[rev-vdW-DF2] SiH2Cl2 adsorbed on Ni/Si-terminated NiSi(111) precovered with 0.6 iPr-dad per nm², 1.54 nm² cell, iPr-dad: 1,4-diisopropyl-1,4-diazabutadiene (remark: this method missed its lab check on clean surfaces): adsorption energy (negative values indicate binding) = -0.47 eV
[CCSD(T)-corrected RPA+rSE//r2SCAN+rVV10] acetylacetone (enol) adsorbed on α-cristobalite SiO2(101) with 4.9 Si-CH3 per nm², molecularly adsorbed at 0.61 per nm² (remark: not checked against measurements; at best metastable, as a reacted form is lower in r2SCAN+rVV10): E_ads (negative for stable adsorption) = -0.39 eV
[ωB97M-V//r2SCAN+rVV10] XeF2 adsorbed on bare anatase TiO2(101), coverage 0.86 per nm², intact (remark: not checked against measurements; at best metastable, as a reacted form is lower in r2SCAN+rVV10): E_ads (negative for stable adsorption) = -0.90 eV
[RPBE-D3//r2SCAN+rVV10] SiH2(NHtBu)2 adsorbed on Ge(100)-(2×1), with one H on each dimer atom, molecularly adsorbed at 0.39 per nm² (remark: not checked against measurements): E_ads (negative for stable adsorption) = -0.48 eV
[optB88-vdW//rev-vdW-DF2] Mo(CO)6 adsorbed on Mo(110) precovered with 9.1 NH per nm², 1.75 nm² cell (remark: the same calculation in rev-vdW-DF2 missed its lab check on clean surfaces): adsorption energy (negative values indicate binding) = -3.60 eV, change in adsorption energy relative to the clean surface (positive = weaker binding) = 0.80 eV
[RPBE-D3//r2SCAN+rVV10] atomic N adsorbed on Si(111), with one H on each top Si atom, coverage 0.87 per nm² (remark: not checked against measurements; at best metastable, as a reacted form is lower in r2SCAN+rVV10; a bond of the surface opens): E_ads (negative for stable adsorption) = -3.81 eV, adsorption energy E_ads, with ½ E(N2) as the adsorbate reference = 1.25 eV
[ωB97M-V//r2SCAN+rVV10] RuCp2 adsorbed on bare rutile SnO2(110), molecularly adsorbed at 0.78 per nm² (remark: not checked against measurements; depends on the slab's thickness): E_ads (negative for stable adsorption) = -1.30 eV
[HSE06-D3//r2SCAN+rVV10] atomic Cl adsorbed on fluorinated bixbyite In2O3(111), with 3.4 bridging F per nm², at an adsorbate coverage of 0.56 per square nanometre (remark: not checked against measurements; the gap nearly closes, so it's sensitive to the cell and method): E_ads (negative for stable adsorption) = -1.00 eV, adsorption energy E_ads, with ½ E(Cl2) as the adsorbate reference = 0.31 eV
[RPBE-D3//r2SCAN+rVV10] trisilylamine adsorbed on bare α-Al2O3(0001), coverage 0.73 per nm², intact (remark: not checked against measurements; at best metastable, as a reacted form is lower in r2SCAN+rVV10): E_ads (negative for stable adsorption) = -1.89 eV
[r2SCAN+rVV10] SF4 adsorbed on bare NiAl(110), coverage 1.08 per nm², intact (remark: this method missed its lab check; at best metastable, as a reacted form is lower in r2SCAN+rVV10): E_ads (negative for stable adsorption) = -0.33 eV
[HSE06-D3//r2SCAN+rVV10] SiMe3(NHSiMe3) adsorbed on hydroxylated monoclinic HfO2(-111), with 2.3 terminal OH and 2.3 bridging OH per nm², molecularly adsorbed at 0.76 per nm² (remark: not checked against measurements): E_ads (negative for stable adsorption) = -1.49 eV
[RPBE-D3//r2SCAN+rVV10] Hf(OMe)4 adsorbed on hydroxylated monoclinic ZrO2(-111), with 4.5 bridging OH per nm², coverage 0.75 per nm², intact (remark: not checked against measurements; counts from the monomer, though the vapour can be largely dimers; a bond of the surface opens): E_ads (negative for stable adsorption) = -3.27 eV
[optB88-vdW//rev-vdW-DF2] AlH(CH3)F adsorbed on the Al-terminated RuAl(100) surface (remark: the same calculation in rev-vdW-DF2 missed its lab check): adsorption energy (negative values indicate binding) = -2.37 eV, E_f (vs. Al(s), CH4(g), HF(g), H2(g)) = -2.89 eV
[ωB97M-V//r2SCAN+rVV10] NH3 on the AlN(10-10) surface, terminated by F on the outermost Al and H on the outermost N, one per atom, molecularly adsorbed at 1.08 per nm² (remark: not checked against measurements): E_ads (negative for stable adsorption) = -0.65 eV
[rev-vdW-DF2] Rh(acac)(CO)2 adsorbed on Rh(111) precovered with 5.7 NH per nm², 1.57 nm² cell, acac: acetylacetonate (remark: this method missed its lab check on clean surfaces): adsorption energy (negative values indicate binding) = -2.42 eV, change in adsorption energy relative to the clean surface (positive = weaker binding) = 0.85 eV
[RPBE//rev-vdW-DF2] CO2(ads) on C-precovered Ir(111) with an C areal density of 3.9 × 10^14 cm⁻², slab cell with a surface area of 1.03 nm² (remark: the same calculation in rev-vdW-DF2 missed its lab check on clean surfaces; the search may have missed a lower arrangement of the layer): adsorption energy (negative values indicate binding) = 0.12 eV, change in adsorption energy relative to the clean surface (positive = weaker binding) = 0.02 eV